Ba2FeAg (space group R3m) by MACE-MPA-0 (machine-learned potential) -> K0 13 GPa
Al3PAsSb (space group Cm) by GGA-PBEsol -> K0 69 GPa
V6PtNi (space group Pm-3) by GGA-PBEsol -> K0 228 GPa
La4SeO3 (space group Pm-3m) by optPBE-vdW -> K0 97 GPa